Simulation summary

When Lu₃ScHf₂C₄ [C2, No. 5] is calculated with r2SCAN, the density of states within about 0.4 eV of the Fermi energy is 0.351 states/eV per atom, the highest Γ-point phonon frequency of the simulation cell is 621.2 1/cm and the ΔE_mix vs. Immm Sc₂HfC₂ and Immm Lu₂HfC₂ is 5.003 meV per atom. We ran HSE06 on calcium triphosphide [C2/m, No. 12] and found that its lowest zone-center optical phonon frequency (negative if imaginary) is 68.38 1/cm. We ran SevenNet-0 (machine-learned potential) on Ta₄C₃O [Pm3̄m, No. 221] and found that its E_f is -0.77 eV atom⁻¹. We ran WC on Cr₃N [P6̄m2, No. 187] and found that its density of states within about 0.2 eV of the Fermi energy is 1.245 states/eV per atom, its average v_F is 1.986 10⁵ m/s, its spin polarisation in the vicinity of the Fermi level is -7.84 % and its maximum atom-resolved spin moment is 0.444 Bohr magnetons. We ran LDA on Cd₂InBi [P4/mmm, No. 123] and found that its volume is 24.2 Å³ per atom. When Pt₅IrGe₂Si [Amm2, No. 38] is calculated with HSE06, the calculated bandgap is 0.00 eV. We ran SevenNet-l3i5 (machine-learned potential) on beta-tin (+1% uniaxial strain along [100]) and found that its strain energy per atom is 0.429 meV per atom and its axial stress under uniaxial loading (tensile positive) is 0.481 GPa. We ran r²SCAN+rVV10 on AuGaS₂ [R3̄m, No. 166] (on the lattice of AuAlS2) and found that its calculated minimum direct band gap is 1.740 eV. We ran PBEsol on gamma'-molybdenum monocarbide [P6₃/mmc, No. 194] (at 4 GPa) and found that its volume is 10.1 Å³ per atom. When Mg₂Zn₂Se₃Te [Cm, No. 8] is calculated with PET-OMAD-S (machine-learned potential), the E_f is -0.74 eV atom⁻¹. We ran PBEsol on Nb₃In [Pm3̄n, No. 223] (-0.5% biaxial strain in the (110) plane) (remark: without LO-TO splitting) and found that its highest Γ-point phonon frequency is 201 1/cm. When TaNi₅ [Cmmm, No. 65] is calculated with PBEsol+DMFT, the max. long-lived d moment (PM state) is 0.102 Bohr magnetons, the instantaneous d-shell moment (maximum over sites) is 1.030 Bohr magnetons and the quasiparticle mass enhancement is 1.419. Measurements on unstrained CuInS2 (chalcopyrite, I-42d) find a band gap of 1.53 eV. We ran HSE06 on CuAu-type copper indium sulfide (+3% biaxial strain in the (110) plane, other dimensions held) and found that its calculated minimum direct band gap is 1.023 eV, its strain energy per atom is 16.34 meV per atom and its average in-plane stress (tensile positive) is 3.782 GPa. When Ga5N2Sb3 [Imm2] is calculated with PET-OMAD-S (machine-learned potential) (remark: without LO-TO splitting), the highest Γ-point phonon frequency is 605 1/cm. We ran HSE06 on LiY2Ag [P4/mmm] and found that its calculated bandgap is 0.00 eV. When HfPt₂Se₆ [P3̄m1, No. 164] (at 8 GPa) is calculated with rVV10 (remark: without LO-TO splitting), the highest Γ-point phonon frequency is 236 1/cm. We ran PBEsol on Cd₃Zn₂Se₄Te [Cm, No. 8] (at 4 GPa) (remark: without LO-TO splitting) and found that its highest Γ-point phonon frequency is 242 1/cm. We ran HSE06 on BaB2SiS6 [P1] and found that its calculated minimum direct band gap is 3.885 eV. We ran rMS-RPBEl on SrZn₂Y [Fm3̄m, No. 225] and found that its E_f is -0.15 eV atom⁻¹. We ran PBEsol on Ti₂NbAl₅ [I4/mmm, No. 139] and found that its B_0 is 126 GPa. When CuAuSn [I4/mmm] (+1.5% biaxial strain in the (001) plane, other dimensions held) is calculated with LDA, the calculated bandgap is 0.00 eV. We ran r2SCAN on 6H-silicon carbide (+0.8% biaxial strain in the (0001) plane) and found that its strain energy per atom is 2.477 meV per atom and its average in-plane stress (tensile positive) is 4.833 GPa. When triclinic magnesium pyrovanadate (-2% biaxial strain in the (010) plane) is calculated with rev-vdW-DF2, the calculated minimum direct band gap is 2.745 eV. When CaAgSeI [R-3m] is calculated with LDA, the volume is 26.9 Å³ per atom.